{"formula": "Ba1 In1 O4 Y1", "sg": "P2₁/c", "xc": "r2SCAN shifted to the HSE06 gap", "refractive index extrapolated to infinite wavelength": 1.96, "high-frequency dielectric constant": 3.83, "n at 589 nm": 1.99, "Δn(λ → ∞)": 0.024, "birefringence value (Δn) at λ = 589 nm": 0.025, "Abbe number": 36}
{"formula": "Ag3Au2Sn", "sg": "Fddd", "xc": "DFT-r2SCAN", "imaginary dielectric function ε_2 (interband only) at 0.5 eV": 111, "imaginary dielectric function ε_2 (interband only) at 0.75 eV": 69, "imaginary dielectric function ε_2 (interband only) at 1 eV": 39, "imaginary dielectric function ε_2 (interband only) at 1.25 eV": 26, "imaginary dielectric function ε_2 (interband only) at 1.5 eV": 17, "imaginary dielectric function ε_2 (interband only) at 2 eV": 13}
{"formula": "Au6 Ca1 La5", "sg": "Immm", "xc": "DFT-r2SCAN", "imaginary dielectric function ε_2 (interband only) at 3 eV": 3.6, "imaginary dielectric function ε_2 (interband only) at 5 eV": 8.8}
{"formula": "Al1 O4 Ta1", "sg": "I4₁/a", "xc": "DFT-r2SCAN", "linear pressure coefficient of E_g [meV/GPa]": 6.4, "computed bandgap volume deformation potential α_V [eV]": -1.63, "computed volume deformation potential of the minimum direct band gap [eV]": -0.89, "inverse volume compressibility [GPa]": 253}